DFT results

| Crystal | Symmetry | Theory | Mean distance from the S site to its first shell of neighbours [Å] |
|---|---|---|---|
| CuWS4 | P2/c | GGA-PBEsol | 2.350 |
| Cu4SnPbS6 | Cm | r²SCAN | 2.365 |
| MgWS4 | P2/c | r²SCAN | 2.423 |